Compound & Case & Method & Remark & log10 of the net rate per site in s⁻¹ at 150 °C, ignoring competing reactions & log10 of the net rate per site in s⁻¹ at 250 °C, ignoring competing reactions & log10 of the net rate per site in s⁻¹ at 350 °C, ignoring competing reactions \\
\hline
pristine W(110) & reaction ZrCp(NMe2)3 → C11H22N3Zr* + H* (by C-H scission; ZrCp(NMe2)3 = (cyclopentadienyl)tris(dimethylamido)zirconium) at a full inhibitor layer of aniline (bound by aniline → C6H6N* + ½ H2; 2.7 per nm²), less one molecule per cell,, 1.48 nm² supercell, gas pressure 10 Pa & transition-state theory on r2SCAN+rVV10 & not checked against measurements; assumes that the H is carried off; with estimated vibrations & 3.4 & 3.1 & 1.5 \\